Computed values

With DFT (PBEsol), we obtain for perovskite-type BaTiO3 ((111) film at 0% biaxial strain, space group Cm, pseudocubic axes a ≤ b ≤ c) (remark: not checked against measurements; functionals give different space groups) a length of lattice vector a of 3.980 Å, a b-axis length of 3.994 Å, a lattice constant c of 3.994 Å, a Vf.u. of 63.50 Å3, an average M–X–M angle between connected octahedra of 172.5 degrees and a largest departure of a unit-cell angle from 90° of 0.1 degrees.

Calculations on a (001)-oriented TiO2/HfO2 superlattice in the rutile structure (2 and 1 cation planes in turn, stress-free, space group P21/c, the ideal rutile cell's axes a ≤ b) with DFT (PBEsol) (remark: not checked against measurements; the rutile cell can't hold a distortion that may lower it; functionals give different space groups) yield a length of lattice vector a of 4.674 Å, a b-axis length of 4.676 Å, a lattice constant c of 3.034 Å and a Vf.u. of 33.15 Å3.

Calculations on Ruddlesden-Popper-type Sr4Ti3O10 ((001) film at +0.5% biaxial strain, space group I4/mmm, the ideal Ruddlesden-Popper cell's axes a ≤ b) with r2SCAN+rVV10 (remark: not checked against measurements) yield a length of lattice vector a of 3.913 Å, a b-axis length of 3.913 Å, a lattice constant c of 27.985 Å, a Vf.u. of 214.23 Å3 and an average M–X–M angle between connected octahedra of 178.9 degrees.

Calculations on wurtzite AlN co-doped with Ca (8.33% of cation sites) and Hf (8.33% of cation sites) ((0001) film at +3% biaxial strain, one quasi-random Al40Ca4Hf4N48 cell) with r2SCAN+rVV10 (remark: not checked against measurements) yield a unit-cell dimension a of 3.299 Å and a c of 4.911 Å.